At the r²SCAN+rVV10 level, In4Sb3P in Pmm2 shows a field gradient Vzz (P) of 1.56 ×10²¹ V/m² and a field gradient's asymmetry (P) of 0.68.
According to r2SCAN, LaPt2GaSi in P4/nmm has a field gradient Vzz (La) of 7.50 ×10²¹ V/m², a field gradient's asymmetry (La) of 0.00, a quadrupole coupling size (La) of 37.4 MHz, a highest NQR line (La) of 8.01 MHz, a field gradient Vzz (Ga) of -2.71 ×10²¹ V/m² and a field gradient's asymmetry (Ga) of 0.00.
According to r2SCAN, Ru2GaP in P4/mmm has a field gradient Vzz (Ru) of 1.29 ×10²¹ V/m², a field gradient's asymmetry (Ru) of 0.00, a quadrupole coupling size (Ru) of 14.3 MHz, a highest NQR line (Ru) of 4.30 MHz, a field gradient Vzz (Ga) of 0.80 ×10²¹ V/m² and a field gradient's asymmetry (Ga) of 0.00.
According to r²SCAN+U, Rb2UCl4F2 in C2/m has a field gradient Vzz (Rb) of 1.96 ×10²¹ V/m², a field gradient's asymmetry (Rb) of 0.71, a quadrupole coupling size (Rb) of 6.33 MHz, a highest NQR line (Rb) of 3.42 MHz, a field gradient Vzz (Cl) of 3.82 ×10²¹ V/m² and a field gradient's asymmetry (Cl) of 0.70.